Calculations on InAl3P3Bi (space group P3m1, trigonal) (at 1.5 GPa) with r²SCAN yield a volume of 24 Å³ per atom.

Calculations on Rb2PdS2 (space group Immm, orthorhombic) with MACE-MPA-0 (machine-learned potential) yield a volume of 27 Å³ per atom.